Simulation summary

| Crystal | Symmetry | Theory | avg. NN distance at the V site (6 neighbors) [Å] |
|---|---|---|---|
| TaVO₅ | P2/m | DFT (PBE) | 1.976 |